First-principles data

PbHfO3 [R-3], (11-20) surface, 11.0 Å film
functional: HSE06
IP: 6.66 eV

Ga2BP3 [P3m1], (11-20) surface, 3.6 Å film
functional: r2SCAN
IP: 5.91 eV

tetragonal CsPbCl2Br(101) surface [No. 127], 9.4 Å film
functional: r2SCAN+D3(BJ)
IP: 6.16 eV

NaHClBr [Cm], (010) surface, 6.6 Å film
functional: TASK
IP: 6.88 eV

beta-SrHN(001) surface, 11.1 Å film
functional: HSEsol
IP: 3.04 eV

orthorhombic Rb2CuVS4(010) surface [No. 70], 6.6 Å film
functional: HSE12s
IP: 4.93 eV

WMoSeTe3 [Pmn21], sheet, 2 layers
functional: HSEsol
remark: doubtful
IP: 5.43 eV

monoclinic NiPSe3 [No. 12], freestanding sheet, 1 layer
functional: r2SCAN+rVV10
remark: not the ground state
IP: 5.23 eV